Computed values

[DFT-r2SCAN] Ca10(AsO4)6(CO3) (P1): electron effective mass m* = 0.52 mₑ